First-principles data

Task: estimate the DFT (LDA) result for cubic PTO (space group Pm-3m, no. 221) (Pmmm prior to relaxation).
Answer: energy relative to the Pm-3m structure 0.00 meV/atom

Task: estimate the optB88-vdW result for orthorhombic yttrium orthoaluminate.
Answer: energy relative to the Pm-3m structure -127.7 meV/atom